r²SCAN predicts that Fe12NiPd3 in Pm-3m has a net moment of 2.32 μB/atom. HSE06 gives MnCo7 in No. 187 (remark: doubtful: it relaxed to a cell whose proportions differ from the given one's by over 8%) a net moment of 2.32 μB/atom. PBEsol gives USn in No. 166 (+0.8% uniaxial deformation along [0001]) a net moment of 1.03 μB/atom. MGGAC gives CoWF6 in No. 148 a net moment of 0.12 μB/atom. LDA predicts that MnTe5 in No. 65 (remark: not the ground state) has a net moment of 0.60 μB/atom. vdW-DF-cx gives α-oxygen (1.5 GPa) a net moment of 1.00 μB/atom. r²SCAN predicts that MnPd2PtNi4 in No. 123 has a net moment of 1.03 μB/atom. SCAN gives CaFe4Sb12 in No. 204 (↑↓↑↓ spin stacking of (110) planes) a net moment of 0.00 μB/atom. r²SCAN gives NaSr2Fe2N3 in No. 15 (-1.5% uniaxial deformation along [100]) a net moment of 0.00 μB/atom. PBEsol gives Mg3LaPr2Ag3 in Amm2 a net moment of 0.59 μB/atom. PBEsol predicts that ZrNb3CrN5 in Imm2 has a net moment of 0.15 μB/atom. LDA predicts that TlFeF6 in No. 148 has a net moment of 0.62 μB/atom. PBEsol+U+SOC gives YUO4 in No. 123 a net moment of 0.12 μB/atom. HSE06+D3(BJ) predicts that VSnPtS6 in No. 8 has a net moment of 0.11 μB/atom. AM05 predicts that Ca3NiN3 in No. 63 (remark: doubtful: the smearing may have much effect on the result) has a net moment of 0.10 μB/atom. vdW-DF-cx gives NiGeO3 in No. 63 a net moment of 0.40 μB/atom.